{"compound": "initially bare In0.5Ga0.5As(110), after adsorbing 8.2 Cl per nm²", "system": "1.46 nm² cell", "method": "r2SCAN+rVV10", "remark": "a rebuilt layer, which a real surface needn't reach; from a provisional projection; the alloy is an ordered stand-in", "mean ICOHP in the starting surface of the indium–arsenic back bonds that remain intact, surface In subsequently bonded to 1 added Cl [eV]": -4.23, "mean ICOHP of the intact In–As back bonds after modification, for surface In bonded to 1 added Cl [eV]": -4.41}